Ba2La4SO7 (R3m) was studied in r2SCAN+D4, where its electron effective mass equals 0.99 m_e.
Cd2MnS3 (P6_3mc, #186) (+1% biaxial strain in the (11-20) plane) was studied in r2SCAN (remark: not the ground state), where its volume per atom equals 24.5 A^3/atom.
Within r2SCAN, MgHgSe2 (R3m) (remark: doubtful) is found to have an average κ_L at 300 K of 2.069 W/m·K, a c-axis component of the lattice thermal conductivity tensor at 300 K of 1.318 W/m·K and an average κ_L at 300 K (isotopically pure) of 2.101 W/m·K.
WV2S2Se4 (Cm, #8) (on the lattice of WMo2S2Se4) was studied in r2SCAN+D3(BJ), where its net spin moment equals 0.20 Bohr magnetons per atom.
Within PBEsol, AlGaNP (P1) (+0.75% uniaxial strain along [100]) is found to have a strain energy per atom of 0.243 meV per atom and a σ_uniaxial (tensile > 0) of 0.720 GPa.
Within HSE06, V3ReW2P6 (P-31m, #162) is found to have a theoretical band gap of 0.00 eV.
Within AM05, Sr2SbCl (R-3m, #166) is found to have a heat of formation of -1.68 eV atom⁻¹.
RhCo2Al4 (R-3m, #166) was studied in SevenNet-l3i5 (machine-learned potential), where its modulus of rigidity (Hill average) equals 66.68 GPa, its Young's modulus (Voigt–Reuss–Hill average) equals 173.9 GPa, its single-crystal elastic constant C11 equals 234.1 GPa, its single-crystal elastic constant C12 equals 96.34 GPa, its single-crystal elastic constant C13 equals 100.1 GPa and its single-crystal elastic constant C33 equals 270.5 GPa.
Hf6C2O (P-31m, #162) was studied in WC, where its DOS within ~0.4 eV of E_F equals 0.728 states/eV per atom.
V4ZnC2P (P-6m2, #187) was studied in r2SCAN, where its DOS within ~0.2 eV of E_F equals 0.442 states/eV per atom.
Within HSE06, SrIrCoSi2 (I-4m2, #119) (remark: without LO-TO splitting) is found to have a top zone-centre optical mode of 422 cm^-1.
Be2Zn3S2Se3 (R3m, #160) was studied in r2SCAN, where its density equals 4.429 g cm⁻³, its mean nearest-neighbour distance equals 2.266 Å, its lattice constant a equals 3.787 Å, its lattice constant c equals 46.65 Å and its ⟨d⟩ from the Be site to its 4 NNs equals 2.254 Å.